When a recoiling In atom in cubic indium monophosphide (space group F-43m, No. 216) (bonded to 4 P, 144-atom cell at 0 K, kicked along [0.34 0.92 -1], 49° from pointing at a bonded neighbour, on a line that passes 1.0 Å from the In atom 4.0 Å ahead, one trajectory after a recoil of 14.3 eV) is calculated with HSE06 on r2SCAN geometries (remark: not checked against measurements), the stored energy of the relaxed damage is 5.64 eV.
When F on O's site next to N on O's site in HfO2 (space group Pca21) (charge +1, spin 1/2, on the O site with 3 Hf at a mean 2.10 Å and the O site with 3 Hf at a mean 2.10 Å, about C1 symmetry, nucleus: O with 3 Hf at 2.03 to 2.17 Å, 2.63 Å from the atom with the most spin) is calculated with PBEsol on HSE06 geometries (remark: the electron may be partly the host's own), the ¹⁷O hyperfine coupling (A_xx + A_yy + A_zz)/3 is -13.6 MHz, the A_dip(¹⁷O) (A∥ = A_iso + 2A_dip) is -10.2 MHz, the ¹⁷O C_Q is 1.60 MHz and the Voronoi atomic spin population ρ is 0.064 electrons.
When Ca_{Si} in 4H-carborundum (space group P63mc, No. 186) (4H polytype, charge +1, spin 3/2, on the quasi-cubic site of Si, about Cs symmetry, nucleus: Ca with 5 C at 2.24 to 2.98 Å, part of the defect, 2.25 Å from the atom with the most spin) is calculated with DFT-HSE06 (remark: a state with opposed spins is lower; the ground state is unsure; the isotropic part lacks core polarization), the ⁴³Ca Fermi contact coupling is 5.66 MHz and the anisotropic ⁴³Ca hyperfine constant b (A∥ = a + 2b) is 0.54 MHz.
When an O atom (bonded to 3 Ga at 1.85 to 1.89 Å) in Ga-Zn-O in the amorphous phase (Ga:Zn at. ratio 1:2) (defect-free, quenched sample 4) is calculated with DFT-r2SCAN (remark: such values missed their lab check; a learned potential made the glass), the oxygen-17 quadrupolar coupling C_Q is 5.80 MHz and the quadrupole asymmetry parameter η is 0.23.
We ran DFT-r2SCAN on vacancy-assisted diffusion of substitutional zinc on gallium sites in zinc-blende gallium monophosphide (space group F-43m, No. 216) (path: the lowest for long-range travel, charge -4) (remark: the pair may not be bound; a rival form or path lies close; not checked against measurements) and found that its ΔP_min, lowest principal value of the transition-state elastic dipole tensor less the orientational average of the ground-state one (P > 0 for expansion) is -3.9 eV, its intermediate principal value of the saddle-point elastic dipole tensor relative to the orientation-averaged ground state (positive = expansive) is -0.7 eV and its max. principal value of the migration dipole tensor, transition state minus orientational average of the ground state (> 0 for expansion) is 5.5 eV.
We ran LC-ωPBE-D3(BJ)/SMD//B3LYP-D4 on the aqueous cleavage of the Si-O bond of Si(OSiH3)2(OH)-OH (a cluster model of SiO2) by water (3 further explicit waters, in pure water, associative path) (remark: this method missed its lab check; the change with temperature is unreliable) and found that its log10 of the Eyring rate constant per bond (s⁻¹) in pure water at 80 °C is -2.0 and its log10 of the Eyring rate constant per bond (s⁻¹) in pure water at 160 °C is -1.2.
We ran HSE06 on r2SCAN+rVV10 geometries on Ba-doped polar orthorhombic Hf0.5Zr0.5O2 (Pca2₁) with Ba on 3.12% of cation sites and charge-compensating vacancies on 1.56% of O sites (clamped to the polar phase's (001) plane at -2% biaxial strain, in its own lowest orientation, one quasi-random Zr16Hf15BaO63 cell) (remark: not checked against measurements) and found that its ΔE vs. polar Pca21 film is -26.4 meV per formula unit.
We ran DFT-PBEsol on the band of the antisymmetric C-H stretch of CH3 bonded to N (mixed with the C-H stretch of CH3 bonded to Si and W; 2 modes per cell) at the reacting site after the step SiMe3(NMe2) → SiMe3* + NMe2* on uncovered (110) face of tungsten (1.1 nm² cell) (remark: such values missed their lab check in r2SCAN+rVV10; the product may have lower forms) and found that its intensity-weighted mean harmonic frequency is 2960 1/cm.